Calculated properties

BeMnAsCl (space group Cm); rev-vdW-DF2; ΔH_f -0.40 eV/atom
HfTa3C2N2 (space group P3m1, trigonal); PBE; ΔH_f -0.67 eV/atom
SrCaO2 (space group P4/mmm); r²SCAN (remark: doubtful: it includes the strain energy of another functional's geometry); ΔH_f -3.08 eV/atom
Mg2Zn3O5 (space group R3m); SevenNet-0 (machine-learned potential); ΔH_f -1.94 eV/atom
InB5N3P3 (space group Amm2); PET-OMat-S+D3(BJ) (machine-learned potential); ΔH_f 0.12 eV/atom
Hf2S3Te (space group P3m1, trigonal); r2SCAN+rVV10; ΔH_f -1.42 eV/atom
copper(II) sulphide (space group Cccm, orthorhombic); PET-OMat-S (machine-learned potential); ΔH_f -0.13 eV/atom; vs experiment: CuS (hexagonal, P63/mmc): formation enthalpy -53 kJ/mol, or -0.275 eV/atom
cadmium diphosphide (space group P21/c, monoclinic); PBE+D3 (remark: doubtful: it includes the strain energy of another functional's geometry); ΔH_f -0.14 eV/atom
Sn2HfTiO6 (tin hafnium titanium oxide) (space group P4/mmm, tetragonal); MACE-MPA-0 (machine-learned potential); ΔH_f -2.46 eV/atom
Rb2OsCl3Br3 (space group Fmm2, orthorhombic); PBEsol; ΔH_f -1.15 eV/atom
FeNi3S8 (space group R-3); PBEsol; ΔH_f -0.45 eV/atom
GaY2N3 (gallium yttrium nitride) (space group P3m1, trigonal); MS2 (remark: doubtful: it includes the strain energy of another functional's geometry); ΔH_f -1.01 eV/atom